First-principles data

With DFT-r2SCAN, we obtain for WAlO4 (space group C2/m) (-1% biaxial strain in the (010) plane) a calculated E_gap of 1.42 eV.
With DFT-r2SCAN, we obtain for Mg₂Cd₂Hg₂TeS₅ (space group C2, No. 5) a calculated E_gap of 1.12 eV.